DFT results

[r2SCAN+U] tetragonal RuMnBiO₆ in P4₂nm: principal component of the electric field gradient at the bismuth site = -14.2 ×10²¹ V/m², η of the EFG at Bi = 0.62, Bi quadrupolar coupling magnitude = 144 MHz, highest NQR transition frequency for Bi = 23.3 MHz, principal component of the electric field gradient at the manganese site = -6.66 ×10²¹ V/m², η of the EFG at Mn = 0.54
[r²SCAN] cubic Al₇Pd₁₆Y₆ in Fm3̄m: distance between the nearest palladium and aluminum atoms = 2.58 angstrom, distance between the nearest yttrium and palladium atoms = 3.01 angstrom
[r²SCAN] hexagonal Ni₂Co₃La in P6/mmm: Co quadrupolar coupling magnitude = 24.0 MHz, highest NQR transition frequency for Co = 4.98 MHz, principal component of the electric field gradient at the nickel site = -2.00 ×10²¹ V/m², η of the EFG at Ni = 0.00, Ni quadrupolar coupling magnitude = 7.83 MHz, highest NQR transition frequency for Ni = 3.92 MHz
[r²SCAN] tetragonal InYCa₂O in P4/mmm: principal component of the electric field gradient at the indium site = -0.76 ×10²¹ V/m², η of the EFG at In = 0.00, In quadrupolar coupling magnitude = 14.2 MHz, highest NQR transition frequency for In = 2.36 MHz, principal component of the electric field gradient at the oxygen site = 1.28 ×10²¹ V/m², η of the EFG at O = 0.00